{"compound": "SiO2 on Si0.5Ge0.5(001) strained to Si", "system": "Si dangling bond (backed by two Si and one Ge, a model of the Pb1 centre) near the interface, 1.0 Å into the Si0.5Ge0.5 from interface 1, total charge 0, reaction: Si• + HCl → Si-Cl + H", "method": "r²SCAN + harmonic transition-state theory", "remark": "one path at one site in one model; a route with other bond changes is lower; only H's modes are counted; no tunnelling; not checked against measurements", "hydrogen/deuterium rate ratio of the forward reaction at 125 °C": 4.3, "hydrogen/deuterium rate ratio of the forward reaction at 400 °C": 2.4, "reverse-rate isotope ratio, H over D, at T = 125 °C": 1.3, "reverse-rate isotope ratio, H over D, at T = 400 °C": 1.4}
{"compound": "an NbOI2-type monolayer of HfOCl2", "system": "relaxed from a polar start", "method": "GGA-PBEsol", "remark": "not checked against measurements; it has no polar well", "E_v vs. top-surface vacuum level [eV]": -6.928, "energy of the conduction band bottom with the top-side vacuum level set to zero [eV]": -4.523}
{"compound": "solid Na(C10H20O5)(hfac) (C10H20O5 has SMILES C1COCCOCCOCCOCCO1)", "system": "disordered molecular crystal modeled as ordered, space group P1̄, 2 formula units in the primitive cell", "method": "rev-vdW-DF2", "remark": "this method missed its lab check on differences between like compounds; melting and decomposition are ignored; this method overstates metal-organics' vapor pressures, on average over tenfold; this functional's sublimation energies depend on the pseudopotentials", "log10 VP (Pa, 25 °C)": -6.4, "log10 VP (Pa, 125 °C)": 0.0, "log10 VP (Pa, 175 °C)": 2.1, "log10 VP (Pa, 225 °C)": 3.7, "sublimation temperature at 1 Torr vapor pressure [K]": 449}
{"compound": "alpha-quartz GeO2", "space_group": "P3121", "system": "Mg on Ge's site, charge -1, spin 1/2, about C2 symmetry, nucleus: Ge with 4 O at 1.74 to 1.75 Å, 3.74 Å from the atom with the most spin, mean of 2 alike", "method": "HSE", "⁷³Ge quadrupolar coupling constant [MHz]": 9.90, "asymmetry of the EFG tensor": 0.86, "integrated spin magnetization in the atom's Voronoi volume [electrons]": 0.000}
{"compound": "(110) slab in vacuum with 10 cation layers cleaved from bulk rock-salt AlN (space group Fm-3m)", "system": "2×2 slab, coverage of 5 H₂O per 46 Å² on each face", "method": "LDA on r²SCAN+rVV10 geometries", "remark": "the same calculation in r2SCAN+rVV10 missed its lab check", "surface energy (mean of both faces, relative to the crystal and free H2O at 0 K) [J/m2]": -2.92, "E_ads per H₂O on the clean slab (negative if exothermic) [eV]": -3.734}
{"compound": "an O vacancy near the interface of amorphous ZrO2 on amorphous SiO2", "system": "0.6 Å into the amorphous ZrO2 from interface 2, at a site bonded to 1 Si + 2 Zr", "method": "HSE", "remark": "one site in one model; the glass itself may hold the carrier; includes a wider rearrangement of the stack; not converged with the cell's size; this method missed its lab check", "defect level (0/-1) above E_V of a-ZrO₂ [eV]": 4.75, "CTL (0/-1) depth below the a-ZrO₂ CBM [eV]": 0.31, "defect level (0/-1) above E_V of a-SiO₂ [eV]": 5.22, "CTL (0/-1) depth below the a-SiO₂ CBM [eV]": 2.25, "defect level (-1/-2) above E_V of a-ZrO₂ [eV]": 4.95, "CTL (-1/-2) depth below the a-ZrO₂ CBM [eV]": 0.12}
{"compound": "Ni2Al3", "space_group": "P-3m1", "system": "interstitial C, most stable site, C taken from diamond", "method": "RPBE on rescaled r²SCAN geometries", "remark": "not checked against measurements", "solution energy E_sol excluding zero-point energy [eV]": 2.68}
{"compound": "amorphous Ga2O3", "system": "O atom (bonded to 3 Ga; 3.26 Å from the defect) at interstitial H (charge -1; as H on metal; nearest metals Ga at 1.5 Å, Ga at 2.6 Å, Ga at 2.6 Å, Ga at 2.7 Å and Ga at 3.4 Å)", "method": "r²SCAN", "remark": "such values missed their lab check; a learned potential made the glass; usually not the lowest form at this charge", "¹⁷O C_Q [MHz]": 5.13, "asymmetry η_Q of the quadrupole coupling tensor": 0.14}
{"compound": "transition state for the gas-phase protolysis reaction Nb(OH)₂F₃ + H₂O → Nb(OH)₃F₂ + HF", "system": "singlet reaction channel", "method": "ωB97X-D3(BJ)", "r(Nb–F) for the bond being broken [Å]": 2.37, "bond order (Mayer) of the Nb–F bond undergoing cleavage": 0.31, "r(H–O) for the bond being broken [Å]": 1.43, "bond order (Mayer) of the H–O bond undergoing cleavage": 0.25, "Nb-O distance (forming bond) [Å]": 2.03, "Mayer bond order of the incipient Nb···O bond": 0.75}
{"compound": "tetragonal polymorph of HfO₂ (P42/nmc) with 6.25% of its cation sites taken by Ca and 12.5% by Nb", "system": "σ = 0, single SQS configuration, Hf₂₆Nb₄Ca₂O₆₄", "method": "HSE", "remark": "the same calculation in r2SCAN+rVV10 missed its lab check; the tetragonal cell is distorted, and is tetragonal only on average; the cell is held, and may deform if free", "ε_r^S (static, mean)": 49.4, "lowest principal clamped static permittivity ε^S": 18.6, "ε_2^S (static, ε_1^S ≤ ε_2^S ≤ ε_3^S, principal values)": 42.7, "highest principal component of the static clamped-strain permittivity": 86.9}
{"compound": "ZnSnO₃ (amorphous)", "system": "reaction Zn-O + NH3 → Zn-NH2 + H-O of one molecule with one Zn-O bond, for one 1.92 Å Zn–O bond chosen for a low-energy transition state, attacked Zn bonded to 4 O, leaving O bonded to 2 Zn and 1 Sn at 123° and 125° to that bond", "method": "rev-vdW-DF2 on r²SCAN+rVV10 geometries", "remark": "the same calculation in r2SCAN+rVV10 missed its lab check on reaction energies; a learned potential made the glass; other bonds change too; the search is unsure in glasses with a metal; the attacked bond doesn't fully break", "reaction energy relative to the gas-phase molecule and the pristine glass (negative = exothermic) [eV]": 0.98}
{"compound": "IrSi", "space_group": "Pnma", "system": "interstitial bromine (Brᵢ) diffusion, in its stable configuration Br displaces Si and occupies its site, along [010], where diffusion is fastest, Br₂ pressure of 1 bar, dilute limit assumed, compound formation neglected", "method": "r²SCAN + harmonic transition-state theory", "remark": "not checked against measurements; the lowest interstitial has a host atom off its site, which may take a high barrier to reach; the small cell strains the interstitial, raising its energy; the small cell strains the saddle, raising its energy", "common logarithm of the permeability coefficient in atoms per metre per second at 100 °C": -82.4, "common logarithm of the permeability coefficient in atoms per metre per second at 400 °C": -38.0, "common logarithm of the permeability coefficient in atoms per metre per second at 800 °C": -17.3}
{"compound": "cubic CdTe", "system": "Cr_Cd", "method": "HSE", "remark": "this method missed its lab check on levels", "FWHM at room temperature of the luminescence from hole capture by a centre of charge -1 [eV]": 0.21}
{"compound": "interstitial O in the Si₂N₂O/Si(001) interface region", "system": "2.6 Å from interface 2 in a-Si₂N₂O, bonded to 3 Si for q = 0 and to 3 Si for q = -2", "method": "TASK", "remark": "one site in one model; one charge is only metastable; the same calculation in HSE06 missed its lab check", "ε(0/-2) − E_VBM, Si [eV]": 1.55}
{"compound": "F-modified TiN(100) (1.4 F nm⁻² added to the bare surface)", "system": "recoil ejection of TiF from the surface, TiF launched as a whole with 8.762 eV along the outward normal, its Ti having 5 bonds to surface N and lying 1.83 Å below the outermost atom, 0.71 nm² surface cell, T = 0 K, single trajectory", "method": "r²SCAN molecular dynamics", "kinetic energy of the TiF centre-of-mass motion normal to the surface after 10.25 fs [eV]": 8.03, "kinetic energy of the TiF centre-of-mass motion normal to the surface after 22 fs [eV]": 6.09, "kinetic energy of the TiF centre-of-mass motion normal to the surface after 35.47 fs [eV]": 3.82, "kinetic energy of the TiF centre-of-mass motion normal to the surface after 51.57 fs [eV]": 2.22, "kinetic energy of the TiF centre-of-mass motion normal to the surface after 74.03 fs [eV]": 1.31, "kinetic energy of the TiF centre-of-mass motion normal to the surface after 104.9 fs [eV]": 0.63}
{"compound": "hafnon (HfO₄Si)", "system": "B_Si-Hᵢ pair, charge -1, spin 1/2, about C1 symmetry, nucleus: Hf with 8 O at 2.10 to 2.35 Å, 3.41 Å from the atom with the most spin", "method": "HSE", "remark": "this charge is never the stable one; the isotropic part lacks core polarization", "isotropic component of the ¹⁷⁷Hf hyperfine tensor [MHz]": 28.3, "dipolar ¹⁷⁷Hf hyperfine coupling constant T (A∥ = a_iso + 2T) [MHz]": 1.26}